ordered Ta0.5Nb0.5 (P2_1/m, #11) by r2SCAN => unscreened Drude plasma frequency ħω_p 7.50 eV, minimum unscreened ħω_p over polarizations 7.03 eV, lowest plasmon energy 10.01 eV, −ε′/ε″ (633 nm) 0.27, solar absorptance αs (opaque) 31 %, VLT (10 nm film) 32 %
Y2NbIr4Si3 (P-4m2, #115) by r2SCAN => unscreened Drude plasma frequency ħω_p 2.47 eV, minimum unscreened ħω_p over polarizations 1.72 eV, lowest plasmon energy 18.88 eV, solar absorptance αs (opaque) 52 %, VLT (10 nm film) 29 %, spectral extent of optical hyperbolicity 0.00 eV
Ti4AgN2 (Cmcm, #63) by r2SCAN => unscreened Drude plasma frequency ħω_p 2.75 eV, minimum unscreened ħω_p over polarizations 2.29 eV, lowest plasmon energy 4.37 eV, optical transparency window width ΔE above the plasmon 0.00 eV, −ε′/ε″ (633 nm) 0.02, solar absorptance αs (opaque) 44 %
Hf2ZrTiN (P4/mmm, #123) by r2SCAN => unscreened Drude plasma frequency ħω_p 2.87 eV, lowest plasmon energy 9.93 eV, −ε′/ε″ (633 nm) 0.08, solar absorptance αs (opaque) 45 %, VLT (10 nm film) 31 %, spectral extent of optical hyperbolicity 0.00 eV
Sc2Zr3NbN6 (C2/m, #12) by r2SCAN => unscreened Drude plasma frequency ħω_p 5.28 eV, minimum unscreened ħω_p over polarizations 4.01 eV, lowest plasmon energy 2.90 eV, optical transparency window width ΔE above the plasmon 0.30 eV, −ε′/ε″ (633 nm) 2.9, solar absorptance αs (opaque) 24 %
Pd2Cu3 (C2/m, #12) by r2SCAN => unscreened Drude plasma frequency ħω_p 5.89 eV, minimum unscreened ħω_p over polarizations 5.50 eV, −ε′/ε″ (633 nm) 0.54, solar absorptance αs (opaque) 34 %, VLT (10 nm film) 28 %, spectral extent of optical hyperbolicity 0.00 eV
VW4Cr5 (P4/mmm, #123) by r2SCAN => unscreened Drude plasma frequency ħω_p 4.87 eV, minimum unscreened ħω_p over polarizations 4.41 eV, lowest plasmon energy 17.37 eV, solar absorptance αs (opaque) 39 %, VLT (10 nm film) 13 %, spectral extent of optical hyperbolicity 0.00 eV
HfVFe4 (F-43m) by r2SCAN => unscreened Drude plasma frequency ħω_p 3.71 eV, lowest plasmon energy 9.51 eV, −ε′/ε″ (633 nm) 0.12, solar absorptance αs (opaque) 39 %, VLT (10 nm film) 16 %, ⟨ε2^inter⟩ (800–2500 nm) 42